First-principles data

| Crystal | Space group | System | Theory | Result |
|---|---|---|---|---|
| BaSrLaNbO6 | Cm | - | MACE-MPA-0 (machine-learned potential) | maximum zone-centre phonon frequency ω_max of the modelled cell 714.4 cm^-1 |
| ordered In0.25Ga0.5Al0.25As0.5P0.5 | P2 | - | r2SCAN meta-GGA | maximum zone-centre phonon frequency ω_max of the modelled cell 403.4 cm^-1; mixing energy relative to InGa2AlP4 and InGa2AlAs4 in the P-42m structure 6.983 meV atom⁻¹ |
| α-AgGaO2 | R-3m | - | MACE-MPA-0 (machine-learned potential) | maximum zone-centre phonon frequency ω_max of the modelled cell 603.0 cm^-1 |
| ordered Mg0.5Zn0.5Se0.75S0.25 | Pc | - | DFT (PBEsol) | maximum zone-centre phonon frequency ω_max of the modelled cell 335.2 cm^-1; mixing energy relative to MgZnS2 and MgZnSe2 in the Pna21 structure 1.366 meV atom⁻¹ |
| Cd2ZnSe2Te | I-4m2 | - | PET-OMAD-S+D3(BJ) (machine-learned potential) | maximum zone-centre phonon frequency ω_max of the modelled cell 205.0 cm^-1 |
| Mn3HgTe4 | P1 | [010] axis strained uniaxially by -1.5% | PET-OMat-S (machine-learned potential) | maximum zone-centre phonon frequency ω_max of the modelled cell 181.4 cm^-1 |
| Zn2TeSe | P-4m2 | - | r2SCAN meta-GGA | maximum zone-centre phonon frequency ω_max of the modelled cell 193.4 cm^-1; mixing energy relative to ZnTe and ZnSe in the F-43m structure 25.27 meV atom⁻¹ |
| CsPSO2 | Immm | - | HSE06 hybrid DFT | maximum zone-centre phonon frequency ω_max of the modelled cell 1260 cm^-1 |
| SrPbBrCl3 | Pmm2 | - | DFT (PBEsol) | maximum zone-centre phonon frequency ω_max of the modelled cell 187.4 cm^-1 |
| ZnInAlSe3S | P1 | - | r2SCAN meta-GGA | maximum zone-centre phonon frequency ω_max of the modelled cell 418.4 cm^-1; mixing energy relative to ZnInAlS4 and ZnInAlSe4 in the I-4 structure 3.170 meV atom⁻¹ |
| KYLuF7 | Amm2 | - | DFT (PBEsol) | maximum zone-centre phonon frequency ω_max of the modelled cell 515.4 cm^-1 |
| Li6AsP | P-6m2 | 1 + 1 superlattice | DFT (PBEsol) | maximum zone-centre phonon frequency ω_max of the modelled cell 480.2 cm^-1 |